First-principles data

1. Ba3Bi2ZrO9 in P3c1: r2SCAN meta-GGA atomic volume 16.0 Å³/atom
2. Rh$_2$MoO$_6$ in P4$_2$/mnm, no. 136: r2SCAN meta-GGA formation energy from the elements -1.43 eV atom⁻¹
3. CaSn3 in Pm-3m: anisotropic Eliashberg theory in PBEsol anisotropic Eliashberg T$_c$ 0.1 K
4. HfSn$_2$SeS$_5$ in P3m1, no. 156: r²SCAN+rVV10 ρ 5.19 g/cc, E$_{hull}$ (compound itself excluded from the hull) 31 meV atom⁻¹, cohesive energy of the solid 4.43 eV atom⁻¹